Calculated properties

1. Cu(110) under 3% of biaxial compression: r²SCAN+rVV10 εd (surface-layer Cu, EF = 0) -2.53 eV
2. single pseudomorphic atomic layer of Cu on Ir(111): r²SCAN+rVV10 (remark: the added element's arrangement is assumed) εd (surface-layer Cu, EF = 0) -2.29 eV